First-principles data

Within LDA, a nanosheet of MgGeF4 in P1 (layer count 2) is found to have a harmonic average of the effective mass of holes over crystal directions of 2.527 m_e.

GaAl3InBP6 in Cm was studied in r2SCAN, where its harmonic average of the effective mass of holes over crystal directions equals 0.314 m_e and its energy of mixing ΔE_mix (reference states: InGa4BP6 and InAl4BP6, both in space group Cm) equals 0.867 meV per atom.